According to PBEsol0, Na$_{2}$Mg$_{2}$SbAs (Pccm) (superlattice, 2/2 stacking) has a computed band gap of 2.4 eV.
At the LDA level, CoNiSi$_{2}$ (Pmm2) shows a magnetic moment of 0.0 μ_B/atom.
According to PBE, an atomically thin sheet of PtS$_{2}$ has a computed band gap of 1.8 eV.
According to HSE06, an atomically thin sheet of GeBi$_{2}$SeTe$_{3}$ (parallel bilayer, Te-on-Bi stacking) (remark: doubtful: the step to a band edge, which was taken from another method's bands, may not hold here) has a work function Φ of 4.4 eV.
According to PBE+D3(BJ), an atomically thin sheet of InGaSeTe (bilayer, parallel stacking, Se above a hollow site) has a binding energy per unit area between the two layers of 0.297 J/m2.
At the r²SCAN level, ZnCCo3 (Pm-3m) shows a magnetic moment of 0.8 μ_B/atom.
According to r²SCAN, CsSnIBr$_{2}$ perovskite (P4/mmm) has a lattice constant a of 5.846 Å, a lattice parameter c of 6.258 Å, a density of 4.179 g cm⁻³, an average nearest-neighbor distance of 3.206 Å and a mean I–neighbor distance (2 nearest neighbors) of 3.129 Å.
According to HSE06@PBE, an atomically thin sheet of WS$_{2}$ (two monolayers in the same orientation, sulfur above sulfur) has an ionization energy of 5.7 eV.
According to revPBE, NbWRe$_{2}$P$_{4}$ (Pmm2) (superlattice, 2/2 stacking) (remark: doubtful: it includes the strain energy of another functional's geometry) has an enthalpy of formation of -0.4 eV/atom.
According to PBEsol, 4H-Au (P6$_{3}$/mmc) (remark: doubtful) has a density of states within about 0.4 eV of the Fermi energy of 0.289 states/eV per atom.
At the LAK level, an atomically thin sheet of GaSe shows a computed band gap of 2.9 eV.
According to r²SCAN, ordered TiTa$_{0.5}$Nb$_{0.5}$Cu$_{2}$ (P4/mmm) has a density of 8.867 g cm⁻³, an average nearest-neighbor distance of 2.658 Å, a lattice constant a of 4.350 Å, a lattice parameter c of 6.173 Å and a mean Cu–neighbor distance (8 nearest neighbors) of 2.667 Å.
According to LDA, an atomically thin sheet of InSe (bilayer, parallel stacking, Se above a hollow site) has a computed lowest direct band-gap energy E$_{dir}$ of 0.947 eV.
According to r²SCAN, a sheet of ScBiSe2Te (two layers, turned 180°, Te over a deeper Se) (remark: doubtful) has an E$_{vac}$ − E$_{CBM}$ of 6.5 eV.
At the LDA level, an atomically thin sheet of WSSe (bilayer, 180° twist, S above a hollow site) (remark: doubtful) shows an ionization energy of 4.6 eV.
At the PBE0@PBE level, a sheet of Ge2Sb2S5 shows an E$_{vac}$ − E$_{CBM}$ of 4.5 eV.
According to PBE+D3(BJ), HfZrSe$_{2}$Te$_{2}$ (Cm) (superlattice, 1/1 stacking) has a density of 7.081 g cm⁻³, an average nearest-neighbor distance of 2.735 Å, a lattice constant a of 14.22 Å, a unit-cell parameter b of 3.803 Å, a lattice parameter c of 6.591 Å and a lattice angle β of the conventional cell of 116.0 deg.
According to PET-OMat-S (machine-learned potential), Ga$_{2}$AlInN$_{2}$As$_{2}$ (P3m1) (superlattice, 1/1 stacking) has a bulk modulus K of 76 GPa.
According to PBEsol, In$_{3}$GaAl$_{2}$As$_{6}$ (P$\bar{4}$m2) has an enthalpy of formation of -0.3 eV/atom.
According to r²SCAN, ordered Cd$_{0.5}$Hg$_{0.5}$S (Pmc2$_{1}$) (superlattice, 1/1 stacking) has an orientationally averaged effective hole mass (harmonic average) of 0.235 m₀.
At the r²SCAN level, NbRu$_{2}$Al (P4/mmm) (remark: doubtful: the average over energy may be far from the value at the Fermi level itself, and can even change the other way) shows a density of states within about 0.4 eV of the Fermi energy of 0.287 states/eV per atom.
In the lab, AlAs (F-43m) shows a shear modulus of 44 GPa and a Young's modulus of 116 GPa. According to PBEsol, wurtzite AlAs (P6$_{3}$mc) has a Voigt–Reuss–Hill shear modulus of 37.83 GPa, a VRH-averaged elastic modulus E of 96.65 GPa, an elastic stiffness constant C$_{11}$ of 128.2 GPa, an elastic stiffness constant C$_{12}$ of 50.59 GPa, an elastic stiffness constant C$_{13}$ of 36.76 GPa and an elastic stiffness constant C$_{33}$ of 146.5 GPa.
At the LDA level, an atomically thin sheet of MoSe$_{2}$ shows an enthalpy of formation of -0.7 eV/atom.
According to PBEsol, GdLaO$_{3}$ (P3m1) has a maximum spin magnetic moment on a single atom of 6.779 μB.